## SiO2(101) (α-cristobalite, single SiOH: 4.9 nm⁻²), C atom (in a molecule with no bond to the surface; bonded to 3 H and N; one of 2 alike) of intact adsorbed SiH3(NMe2), adsorption density 0.61 nm⁻²
r2SCAN+rVV10 results
shortest bond length C-H: 1.09 Å
longest bond length C-H: 1.10 Å
bond length C-N: 1.47 Å
height above the adsorbate-free surface's top heavy atom: 1.7 Å